## BF3 on bare tetragonal rutile SnO2(110), not dissociated, surface concentration 0.78E14 cm-2
r2SCAN+rVV10 results
remark: at best metastable, as a reacted form is lower in r2SCAN+rVV10
E_def(surface): 0.57 eV
adsorbate distortion energy: 1.88 eV
interaction energy of adsorbate and substrate frozen in their adsorbed geometries: -3.52 eV
non-local van der Waals contribution to the adsorption energy: -0.30 eV
ΔZPVE upon adsorption: 0.04 eV
ω_max of the adsorbate (harmonic): 1341 cm-1

## Ni at the Σ5 (310)[001] symmetric tilt grain boundary in fcc Al, one solute atom per 1.01 nm²
GGA-PBEsol results
remark: only its sign in r2SCAN was checked against measurements; may depend on the cell's size
Rice-Wang strengthening energy per solute atom (positive = strengthening, negative = embrittling), solute left at its as-cleaved site: 0.76 eV

## 6.3 O per nm² adsorbed on Ge(100)-(2×1) with both atoms of every dimer singly capped by Cl, reaction 1/2 O2(g) → O(surface), A = 1.28 nm² per surface cell
r2SCAN+rVV10 results
remark: this method missed its lab check on metals; a rebuilt layer, which a real surface needn't reach
mean reaction energy between zero coverage and this coverage: -2.52 eV
mean energy of reaction for raising the coverage from 3.1 per nm² to this value: -2.57 eV

## aqueous cleavage of the Si-Sb bond of Si(OH)3-SbH2 (a cluster model of antimony-doped silicon) by HF, associative attack at 1 molar etchant, with 3 more water molecules included explicitly
r2SCAN-D4/SMD//B3LYP-D4 results
remark: this method missed its lab check; the change with temperature is unreliable
log10 of the per-bond transition state theory rate in s⁻¹ at 80 °C in 1 M etchant: 4.3

## sapphire (Al2O3), C-for-O substitution, chemical potentials referenced to the elemental phases
HSE results
remark: an unsure finite-size correction; not checked against measurements
defect formation energy ΔHD,q (q = +6, EF = EV): -2.54 eV

## gas-phase proton-transfer reaction SiH2F2 + H2 → SiH3F + HF
ωB97M-V//ωB97X-D3(BJ) results
remark: this method missed its lab check on activation energies
ΔH‡(298 K) relative to separated reactants on the singlet surface: 241.1 kJ mol⁻¹

## hexagonal La2O3, Cr-for-La substitution, total spin moment of 1 μB in the +4 charge state and 0 μB in the +3 charge state
DD-r2SCAN results
remark: an unsure charge correction; the host also self-traps holes; such barriers missed their lab check, and real ones can be far lower
classical barrier for hole capture at charge state +3 (configuration-coordinate diagram): 0.01 eV
Eb (Marcus), hole capture, q = +3: 0.01 eV

## SiMe3Cl adsorbed on α-quartz SiO2(10-10) with 7.6 vicinal silanols per nm², not dissociated, surface concentration 0.76E14 cm-2
r2SCAN+rVV10 results
Bader charge on the adsorbate (net, positive for electron loss): 0.04 e
ΔE_vac on adsorption: -0.62 eV

## SiBCN (amorphous, 8 at% H, model formula Si28B24N54C8H10), reaction B-C + HBr → B-Br + H-C of one molecule with one B-C bond, at one 1.72 Å bond picked for a low transition state, with the attacked B bonded to 1 N and 2 C, and the leaving C to 4 B at angles of 87°, 109° and 119° to the bond, in the product
r2SCAN+rVV10 results
remark: the glass is a bond-switching model; the molecule splits at another bond first
d(B–C) between the attacked and leaving atoms: 2.90 angstrom
B···Br separation of the attacked centre and the guest molecule's Br: 2.01 angstrom
distance of the transferred hydrogen atom from the molecule's bromine atom: 2.62 angstrom
distance between the leaving C and the transferred H: 1.11 angstrom

## TiAl3 (I4/mmm), Ru diffusion via vacancies, starting from Ru_Al + V_Al, lowest-energy pair with Ru moved to the Ti site
PBEsol on r2SCAN geometries results
remark: not checked against measurements; the host rearranges differently round the pair and the lone vacancy
solute–vacancy binding energy (positive = attractive): 0.81 eV

## ZB InP, migration of the Pt interstitial, path: the lowest for long-range travel, charge 0
GGA-PBEsol results
remark: the same calculation in r2SCAN missed its lab check
activation volume for migration (positive when the barrier increases with pressure): -2.3 Å3
rate of change of the diffusion barrier with equibiaxial tensile strain in the (001) plane, lowest value over orientations: 9 meV/%
rate of change of the diffusion barrier with equibiaxial tensile strain in the (001) plane, highest value over orientations: 9 meV/%
smallest signed change in migration barrier per unit tensile strain over all orientations, uniaxial stress along [110]: -21 meV/%
upper limit over orientations of the slope of hopping barrier versus tensile strain, uniaxial loading along [110]: 30 meV/%

## Ta(CH3)2(NH)Cl2* → Ta(CH3)(NH)Cl2* + CH3* on TaN(10-11) (ε phase, N-term.)
harmonic transition-state theory on optB88-vdW//rev-vdW-DF2 results
remark: the same calculation in rev-vdW-DF2 missed its lab check on barriers
lg(k_fwd/s⁻¹) at 200 °C: 6.0
lg(k_fwd/s⁻¹) at 300 °C: 7.3
lg(k_fwd/s⁻¹) at 400 °C: 8.2

## p(2×1)-O/Mo(110) (0.5 ML, threefold hollow), surface O atom (bonded to 3 Mo, and to Si of the adsorbate; 0.2 Å above the adsorbate-free surface's top heavy atom) beside the adsorbed product of the step SiH3(NiPr2) → SiH3* + NiPr2*, surface concentration Γ = 0.89 nm⁻²
r2SCAN+rVV10 results
remark: the product may have lower forms
smallest bonded O–Mo distance: 2.13 angstrom
d_max(O–Mo): 2.25 angstrom
d(O–Si_ads): 1.67 angstrom

## the aqueous cleavage of the Si-As bond of SiH2(OH)-AsH2 (a cluster model of arsenic-doped silicon) by HF2⁻ with NH4⁺, 3 further explicit waters, etchant at 1 mol/L, its parts already together, associative path
ωB97M-V/C-PCM//B3LYP-D4 results
remark: this method missed its lab check; in ωB97M-V/SMD it lies below a neighboring minimum, so is no barrier from that side
free energy of the second transition state (Si–As bond breaking and hydrogen transfer) with respect to the isolated reactants at 25 °C: 31.2 kJ mol⁻¹

## InAlP2 (P-4m2), Sc on Al's site, in the growth that favours it most, with chemical potentials relative to the elements of -3.39 eV for Sc and -1.49 eV for Al
r2SCAN with HSE06 band edges results
remark: not checked against measurements
defect formation energy ΔHD,q (q = 0, EF = EV): 1.31 eV
defect formation energy ΔHD,q (q = -1, EF = EV): 3.67 eV
defect formation energy at mid-gap: 1.31 eV

## process that consumes Ti(C6H6)2(g), 2 SiHCl3(g) and 20 H2(g) to deposit TiSi2(s) and evolve 12 CH4(g) and 6 HCl(g)
rev-vdW-DF2 results
remark: this method missed its lab check, putting depositions too far uphill
electronic energy change of the reaction, ΔE: -9.85 eV
Gibbs free energy of reaction at 200 °C and 1 bar partial pressure of each gas: -5.12 eV
Gibbs free energy of reaction at 300 °C and 1 bar partial pressure of each gas: -4.70 eV
Gibbs free energy of reaction at 400 °C and 1 bar partial pressure of each gas: -4.23 eV